First-principles data

Ba₂SnTiO₆ in Pmm2, no. 25
functional: MACE-MPA-0 (machine-learned potential)
volume: 14.0 A^3/atom